DFT results

Crystal	Space group	Case	Functional	Remark	Defect formation energy [eV]
PtTe₂	Pa3̄, No. 205	point defect Vac_Pt[0], 24-atom cell, Pt-rich	r²SCAN	doubtful	0.5
Pt₁₄CrMo	P4/mmm, No. 123	point defect Vac_Pt[0] (site 3 of 5), 32-atom cell, from the pure elements	BEEF-vdW	doubtful: it includes the strain energy of another functional's geometry	1.3
Al₂Pd₅La	I4/mmm, No. 139	point defect Vac_La[0], 32-atom cell, from the pure elements	r²SCAN	-	4.1
Zn₃CdS₃Se	P3m1, No. 156	point defect Vac_Zn[0] (next to 4 S), 32-atom cell, from the pure elements	TM	doubtful: it includes the strain energy of another functional's geometry	3.6
Mn₄MoTi	F4̄3m, No. 216	point defect Mn_Ti[0], 24-atom cell, from the pure elements	LDA	doubtful: it includes the strain energy of another functional's geometry	1.1
AgNbTaS₄	-	point defect Vac_Nb[0] in a sheet, 28-atom cell, from the pure elements	optB88-vdW	doubtful: it includes the strain energy of another functional's geometry	4.6
Sn₂PbS₂Se	P2₁, No. 4	point defect Se_S[0], 24-atom cell, from the pure elements	rev-vdW-DF2	doubtful: it includes the strain energy of another functional's geometry	0.2
Ca2RhPd3Ge4	P-4m2	neutral Ca vacancy, 40-atom cell, from the pure elements	r²SCAN	-	3.3